Formula  Symmetry  Theory  Remark  Total magnetic moment per atom [μ_B/atom]
Cr4C3N  Pm-3m  LDA  not the ground state  0.40